{"formula": "orthorhombic SnNiCuAg", "sg": "No. 31", "xc": "PET-OMat-S (machine-learned potential)", "enthalpy of formation [eV/atom]": 0.00}
{"formula": "tetragonal SnZr3Ba4O12", "sg": "No. 123", "case": "neutral Zr-site vacancy (V_Zr) (site 1 of 2), cell size N_atoms = 40", "xc": "r2SCAN meta-GGA", "net spin magnetisation per cell [μB]": 4, "largest on-site spin moment [μB]": 0.509}
{"formula": "monoclinic MoW2S4Se2", "sg": "No. 8", "case": "atomically thin sheet, 2L", "xc": "rev-vdW-DF2", "remark": "doubtful", "IP [eV]": 5.49}
{"formula": "(11-20) rhombohedral ZnGeN2 surface", "sg": "No. 160", "case": "slab thickness = 6.4 Å", "xc": "DFT (PBE)", "EA [eV]": 4.89}
{"formula": "(100) perovskite CrYO3 surface", "case": "slab thickness = 8.3 Å", "xc": "PET-OMat-S (machine-learned potential)", "remark": "not the ground state", "surface energy per unit area [J m⁻²]": 1.49}
{"formula": "(010) orthorhombic WHfO4 surface", "sg": "No. 65", "case": "slab thickness = 3.5 Å", "xc": "DFT (PBE)", "surface energy per unit area [J m⁻²]": 1.03}
{"formula": "tetragonal ordered Sn0.5Ge0.5O2", "sg": "No. 113", "case": "Bi at the Sn position (Bi_Sn), 1 in every 4 substituted", "xc": "vdW-DF2", "remark": "doubtful: it includes the strain energy of another functional's geometry", "substitutional energy [eV]": 2.33}
{"formula": "monoclinic NbTaLu2O8", "sg": "No. 3", "case": "N at the O position (N_O) (site 1 of 4), 1 in every 16 substituted", "xc": "r2SCAN meta-GGA", "net spin magnetisation per cell [μB]": 1, "largest on-site spin moment [μB]": 0.535}
{"formula": "trigonal GeSi2C2Sn", "sg": "No. 156", "xc": "DFT (PBEsol)", "near-Fermi-level density of states (DOS, window half-width ≈ 0.4 eV) [states/eV per atom]": 0.144}
{"formula": "PbFCl-type BaFCl", "case": "O at the F position (O_F), with 25% oxygen", "xc": "r2SCAN meta-GGA", "remark": "doubtful", "largest on-site spin moment [μB]": 0.711}
{"formula": "tetragonal ordered Mg0.5Zn0.5O", "sg": "No. 115", "case": "Ag at the Mg position (Ag_Mg), 1 in every 8 substituted", "xc": "DFT (PBE)", "length of lattice vector a [Å]": 3.325, "lattice parameter c [Å]": 4.516, "mean dopant-site bond length (CN = 4) [Å]": 2.222, "relative change in volume per atom [%]": 1.729}
{"formula": "ScInO3", "sg": "R32", "case": "neutral In vacancy, 40-atom cell", "xc": "DFT (PBEsol)", "average outward displacement of the defect's nearest neighbors [Å]": 0.207, "maximum host-atom displacement [Å]": 0.268}
{"formula": "IrO2", "case": "(001) film, about 10 Å thick, with Ge for the outermost Ir", "xc": "DFT (PBEsol)", "remark": "doubtful", "mean nearest-neighbour (NN) spacing [Å]": 1.878, "nearest-neighbor distance between a substituted site and the rest of the film [Å]": 1.818}
{"formula": "K3P", "sg": "P63/mmc", "case": "(0001) surface, 10.1 Å film", "xc": "PBE+D3", "EA [eV]": 1.84}
{"formula": "ceria (CeO2)", "case": "neutral interstitial Cu atom (Cu_i), cell size N_atoms = 24", "xc": "DFT (PBEsol)", "maximum host-atom displacement [Å]": 0.064}
{"formula": "trigonal GaInSeTe", "sg": "No. 156", "case": "neutral Ga-site vacancy (V_Ga) (next to 1 Ga and 3 Se), cell size N_atoms = 32", "xc": "PBE+D3(BJ)", "average outward displacement of the defect's nearest neighbors [Å]": -0.468, "maximum host-atom displacement [Å]": 1.418}